First-principles data

Compound, Space group, Case, Functional, Remark, Result, measured
monoclinic V8Ag7O24, "Pm, no. 6", "neutral vacant O site, O-rich", DFT-r2SCAN, -, defect formation enthalpy ΔH_f -0.17 eV, -
LiCrGeO4, P4122, -, r²SCAN+U, -, net magnetization 0.00 Bohr magnetons per atom, -
triclinic Bi32ZnCu23EuLa23, "P1, no. 1", -, r²SCAN+rVV10, with spin-orbit coupling, ΔE vs. competing phases 38 meV per atom, -
GaSbO4, P21/c, -, DFT-r2SCAN, -, mass per unit volume 6.50 g cm⁻³; ΔE vs. competing phases -101 meV per atom; atomisation energy per atom 4.54 eV atom⁻¹, "GaSbO4 (rutile, P42/mnm): density 6.54 g/cm³"
triclinic W4PoO15, "P-1, no. 2", -, r²SCAN+U, -, enthalpy of formation -1.85 eV atom⁻¹, -
orthorhombic Sc3KS5, "Pnma, no. 62", -, "the study of doping limits (r²SCAN, against HSE06's band edges)", -, p-type doping limit above the VBM 0.06 eV; E_C − E_F at the n-type doping limit -0.46 eV, -
CsSn9Se12S6, P-3m1, -, r²SCAN+rVV10, -, area fraction of the dominant facet family in the Wulff shape 59 %; flatness of the Wulff construction 4.2; elongation of the Wulff polyhedron 1; formation energy of a 5 nm nanoparticle -0.437 eV atom⁻¹, -
monoclinic AgLi48O22N, "Pm, no. 6", non-spin-polarized, DFT-r2SCAN, -, enthalpy of formation -1.71 eV atom⁻¹, -